DFT results

[r2SCAN+rVV10] a-SiO2 surface with OH coverage of 4.1 nm⁻², etch step (*O)3SiF + Cl2(g) → (*O)2SiClF + *OCl (Cl2 breaking the Si-O back bond), reacting Si: initial d(Si-F) = 1.59 Å, d(Si-O) = 1.60, 1.63, 1.63 Å, 1.63 Å bond broken, 1.45 nm² supercell (remark: its electronic state is in doubt; one patch of a glass that a learned potential made; one site of one small amorphous model; the reference surface relaxed to a lower form; the surface is metastable, as it has a lower form; so low a frequency is only rough): lower limit on the imaginary-mode frequency ν_i at the saddle point = 70 cm^-1